Calculated properties

Task: estimate the HSE result for the Hg_Ge defect in tetragonal GeO2 (charge -1, spin 1/2, about D2h symmetry, nucleus: Ge with 6 O at 1.86 to 1.91 Å, 5.77 Å from the atom with the most spin, mean of 2 alike) (remark: the isotropic part lacks core polarization).
Answer: principal ⁷³Ge hyperfine value (smallest in size) 0.78 MHz, principal ⁷³Ge hyperfine value (middle in size) 0.85 MHz and principal ⁷³Ge hyperfine value (largest in size) 0.88 MHz

Q: What does HSE give for the V_Ge–Ga_Ge center in Ge-I (at the measured lattice, charge -2, spin 1/2, about Cs symmetry, nucleus: Ge with 4 Ge at 2.45 to 2.52 Å, 2.52 Å from the atom with the most spin, mean of 2 alike) (remark: probably depends on the cell's size; sensitive to the k-mesh; rough, as it's sensitive to the k-mesh; the isotropic part lacks core polarization)?
A: The principal ⁷³Ge hyperfine value (smallest in size) is -16.0 MHz, the principal ⁷³Ge hyperfine value (middle in size) is -16.6 MHz and the principal ⁷³Ge hyperfine value (largest in size) is -26.6 MHz.